Calculated properties

| formula | symmetry | case | functional | remark | result |
|---|---|---|---|---|---|
| monoclinic HfO2 | P21/c | Sc on Hf's site next to a vacancy of O, charge +2, spin 1/2, on the O site with 3 Hf at a mean 2.08 Å, about C1 symmetry, nucleus: O with 1 Sc at 2.17 Å and 2 Hf at 2.19 to 2.31 Å, with the most spin | PBEsol on HSE06 geometries | - | isotropic ¹⁷O hyperfine coupling a -20.2 MHz; axial ¹⁷O hyperfine coupling b (A∥ = a + 2b) -78.3 MHz; quadrupole coupling eQVzz/h of ¹⁷O -7.97 MHz; net spin on the atom (in its Voronoi cell) 0.525 electrons |
| homogeneous gas-phase protolytic reaction between WF6 and HBr producing WBrF5 and HF | - | - | CCSD(T)//ωB97X-D3(BJ) | the same calculation in ωB97M-V missed its lab check on transition metals' reaction enthalpies | reaction enthalpy at 298 K 40.5 kJ/mol |
| TiF3-NHTi(OH)3 + HF/H3O⁺ reaction (aq, Ti–N cleavage, cluster model of oxidized Ti nitride surface) | - | reactants plus 3 explicit H2O, preformed etchant complex conc. 1 M, incoming group attaches to the metal first | B3LYP-D4/C-PCM | this method missed its lab check; the metal has fewer neighbors than in many solids, so may react far more easily than its film; the metal may hold too few waters; ωB97M-V's barriers on metals are below measured ones; forms with a further bridge, which can be much lower, were left out | Gibbs energy rise at 25 °C (between the two points that set ωB97M-V's barrier) 28.3 kJ/mol |
| single Nb atom adsorbed on Pt(111) | - | - | r2SCAN+rVV10 | the program warned about an electronic state | distance to the nearest Pt atom (at its lowest site) 2.36 Å; height above the clean surface's outermost atom (at its lowest site) 1.66 Å; Bader charge (at its lowest site) 1.39 e; magnitude of its Hirshfeld spin moment (at its lowest site) 0.00 μB; energy in the hcp hollow less that in the fcc hollow 0.052 eV |
| cubic gallium arsenide | - | Sn–H defect pair (Sn_Ga–H_i), charge +1, spin 1/2, about C3v symmetry, nucleus: Sn with 4 As at 2.60 to 2.95 Å, part of the defect and with the most spin | PBEsol on HSE06 geometries | this charge is never the stable one; the isotropic part lacks core polarization | isotropic ¹¹⁹Sn hyperfine coupling a -3319 MHz; axial ¹¹⁹Sn hyperfine coupling b (A∥ = a + 2b) -214 MHz |
| cubic silver | Fm-3m | Ru solute | RPBE on r2SCAN geometries | the same calculation in r2SCAN missed its lab check on differences between solutes | equilibrium activation energy of diffusion by vacancies, from its most stable site 1.72 eV |
| Sn in place of one Mo atom 4.6 Å below the Mo/Si-terminated tetragonal MoSi2(110) surface | - | - | BEEF-vdW on rescaled rev-vdW-DF2 geometries | the same calculation in rev-vdW-DF2 missed its lab check on pure metals | substitution energy (Sn taken from solid α-Sn, Mo returned to solid Mo) 5.75 eV |
| reaction H2O* + Cl* → HCl* + OH* on the Si/Ti-terminated Ti5Si3(0001) surface | - | - | harmonic transition-state theory on RPBE//rev-vdW-DF2 | the program warned about an electronic state | log10 of the forward rate constant in s⁻¹ (200 °C, per site at unit coverages) -0.2; log10 of the forward rate constant in s⁻¹ (300 °C, per site at unit coverages) 2.1; log10 of the forward rate constant in s⁻¹ (400 °C, per site at unit coverages) 3.7; log10 of the backward rate constant in s⁻¹ (300 °C, per site at unit coverages) 9.0 |